DFT results

At the rev-vdW-DF2 level, Al(C2H5)2Cl adsorbed on Al/Ru-terminated RuAl(110) (remark: some starts fell apart, so it may be short-lived) shows a C-C bond length within the adsorbate of 1.53 Å and a Al-Cl bond length within the adsorbate of 2.25 Å.